r2SCAN with HSE06 band edges predicts that Mo on Ga's site in zinc-blende GaAs (space group F-43m) (in the growth that favours it most, with chemical potentials relative to the elements of -0.36 eV for Mo and -0.65 eV for Ga) (remark: not checked against measurements) has a formation energy (charge +1, Fermi level at VBM) of 1.62 eV, a formation energy (charge 0, Fermi level at VBM) of 2.58 eV, a formation energy (charge -1, Fermi level at VBM) of 3.63 eV, a formation energy (charge -2, Fermi level at VBM) of 5.50 eV and an E_form (EF at midgap) of 2.30 eV.